First-principles data

With AM05, we obtain for a neutral hydrogen interstitial in RhCuF6 (#148) (32-site supercell, all Δμ = 0 relative to the elemental phases) an E_f of -1.33 eV. With HSE, we obtain for a neutral Ca vacancy in CaAl2Si2 (P63/mmc) (30-atom cell, from the pure elements) (remark: doubtful: it includes the strain energy of another functional's geometry) an E_f of 3.22 eV.